formula; symmetry; theory; result
tetragonal Sc5Mg2Cu2In; P4/mbm; r²SCAN; cell volume per atom 21.8 Å³ per atom
monoclinic Mo2Rh3Pt3; Pm; r²SCAN; "reflectivity at 450 nm 71 %; reflectivity at 550 nm 65 %; reflectivity at 633 nm 63 %; reflectivity at 650 nm 63 %"
orthorhombic LaYAl2; Amm2; r²SCAN; "imaginary part of the interband dielectric function at 3 eV 10; imaginary part of the interband dielectric function at 5 eV 9.2"
orthorhombic Sn4OS3; Pmn2_1; r2SCAN+rVV10; "calculated rate of change of the minimum vertical gap with the natural logarithm of volume 1.57 eV; B 22.0 GPa"